Computed values

formula & symmetry & functional & result \\
\hline
Ti2O3 & P-1 & r2SCAN+U & mean Bader effective charge Q$_B$ of Ti 2.05 e; mean Bader effective charge Q$_B$ of O -1.36 e \\
V2WFe & P4/mmm & DFT (r2SCAN) & mean Bader effective charge Q$_B$ of V 0.77 e; mean Bader effective charge Q$_B$ of W -0.82 e; mean Bader effective charge Q$_B$ of Fe -0.71 e \\
MgZr$_4$ & I4/m & DFT (r2SCAN) & mean Bader effective charge Q$_B$ of Mg 1.37 e; mean Bader effective charge Q$_B$ of Zr -0.33 e \\
Ba2PdPt4In3 & P-4m2 & DFT (r2SCAN) & mean Bader effective charge Q$_B$ of Ba 1.33 e; mean Bader effective charge Q$_B$ of Pd -0.28 e; mean Bader effective charge Q$_B$ of Pt -1.03 e; mean Bader effective charge Q$_B$ of In 0.58 e \\